Simulation summary

Within PBE0-D3(BJ), the gas-phase reaction WCl4 + NH3 → WCl3(NH2) + HCl is found to have a magnitude of the imaginary vibrational frequency at the first-order saddle point of 510 1/cm, a N···H separation in the TS structure for the bond undergoing scission of 1.624 Å, a W···Cl separation in the TS structure for the bond undergoing scission of 2.679 Å, a TS Cl-H bond distance (bond being made) of 1.381 Å and a TS W-N bond distance (bond being made) of 1.996 Å. gaseous SnCl3(OtBu) (name: (tert-butoxo)trichlorotin) was studied in ωB97M-V//ωB97X-D3(BJ) (remark: not checked against measurements; the ion is at best metastable), where its AIE equals 9.49 eV.